a bilayer of WSSe (S-W-Se from the bottom) on MoSSe (Se-Mo-S from the bottom) sliding from AbA BcB to AbA CaC stacking (sites lettered from the bottom, anions in capitals, strained to a common lattice) was studied in r2SCAN+rVV10 (remark: not checked against measurements), where its switchable P_2D (half the absolute change in vertical dipole per area) equals 0.567 pC/m, its binding energy between AbA CaC-stacked layers equals 21.69 meV/Å^2, its sliding energy barrier from AbA CaC stacking equals 16.08 meV per unit cell, its sliding barrier per area (initial stacking AbA CaC) equals 1.773 meV/Å^2, its sliding barrier (out of AbA BcB stacking) equals 14.95 meV per unit cell and its maximum lateral restoring force per unit area for interlayer sliding out of AbA CaC stacking equals 473 MPa.